Simulation summary

compound	space group	theory	remark	largest atom-resolved magnetic moment [μ_B]	spontaneous magnetization [T]	absolute spin polarisation at the Fermi level [%]	magnetic energy difference ΔE = E_other − EFM (lowest-energy other order) [meV per magnetic atom]
Ti2CrRh	No. 123	r²SCAN	the magnetic order is undecided	1.62	0.17	60	-1